Computed values

CaTeO4 (P2/c, no. 13) by r2SCAN shifted to the HSE06 gap -> lowest photon energy with direct absorption coefficient α_dir ≥ 1 μm⁻¹ 4.29 eV, calculated absorption onset relative to the band gap 0.46 eV, lowest photon energy with direct absorption coefficient α_dir ≥ 10 μm⁻¹ 4.81 eV, direct absorption coefficient at 589 nm 0.00 per μm, maximum theoretical PV efficiency for a 0.5-micrometer-thick absorber (direct absorption only) 0.0 %
CaAu4Bi intermetallic (F-43m, no. 216) by r²SCAN -> calculated band gap 0.0 eV